[CCSD(T)//ωB97X-D3(BJ)] the gas-phase dissociation Mo(CO)(PF3) → Mo(PF3) + CO (remark: not checked against measurements; some of this molecule's thresholds have a large triples correction; a ground state's spin is unsure): BDE at 0 K = 1.83 eV
[r2SCAN] amorphous Ga-Zn oxide (Ga:Zn = 1:2), Ga atom (bonded to 4 O; 3.49 Å from the defect) at interstitial H (charge +1; as a hydroxyl; nearest metals Zn at 2.5 Å, Zn at 2.7 Å, Zn at 2.8 Å, Ga at 2.8 Å and Ga at 3.1 Å) (remark: not checked against measurements; a learned potential made the glass; includes a lasting rearrangement of the glass; without the cell's charged background, about 0.2 eV higher per unit of positive charge; with the core hole its sign may differ): initial-state Ga 1s binding energy relative to the average for gallium in the defect-free film = -0.12 eV, Ga 1s binding energy shift without final-state effects, relative to the same atom in the absence of the defect = 0.12 eV